We ran rev-vdW-DF2 on the band of the antisymmetric Si-H stretch of SiH2 bonded to two Ge (one mode per cell) at the reacting site before the step SiH2* → SiH* + H* (bridging neighbouring atoms of two dimers in one row (Ge and Ge)) on otherwise clean Si(001)-2×1 with a top layer of Ge (2.4 nm² cell) (remark: not checked against measurements) and found that its IR intensity per cell with the field normal to the surface is 40 km/mol. We ran r²SCAN+rVV10 on the band of the Si-C stretch of CH3 bonded to Si (mixed with the skeletal bend at Si bonded to C, two N and O; one mode per cell) at the reacting site after the step O-H* + SiMe2(NMe2)2 → O-SiMe(NMe2)2* + CH4 on OH-terminated α-cristobalite SiO<sub>2</sub>(101) with 4.9 single Si-OH groups per nm² (1.6 nm² cell) (remark: not checked against measurements; the product may have lower forms) and found that its IR intensity per cell with the field normal to the surface is 1.7 km/mol. When the band of the antisymmetric Si-N stretch of N bonded to Hf and two Si (one mode per cell) at the reacting site before the step N-HfCl(NH2)2* + NH3 → N-Hf(NH2)3* + HCl (earlier: HfCl4 binds at N-H and loses Cl as HCl, then NH3 replaces the grafted group's Cl with NH2, releasing HCl (twice)) on (0001) surface of β-Si<sub>3</sub>N<sub>4</sub> bearing 6.0 NH<sub>2</sub> and 6.0 NH per square nanometer (1.5 nm² cell) is calculated with rev-vdW-DF2 (remark: not checked against measurements), the IR intensity per cell with the field normal to the surface is 63 km/mol. We ran r²SCAN+rVV10 on the band of the Hf-Cl stretch of Cl bonded to Hf (mixed with the antisymmetric Zn-O stretch of O bonded to Hf and three Zn; one mode per cell) at the reacting site after the step HfCl4 → HfCl3* + Cl* on wurtzite-phase ZnO(10-10), clean (1.3 nm² cell) (remark: not checked against measurements; the product may have lower forms; less sure, as it couples to atoms that were held) and found that its IR intensity per cell with the field normal to the surface is 8.3 km/mol.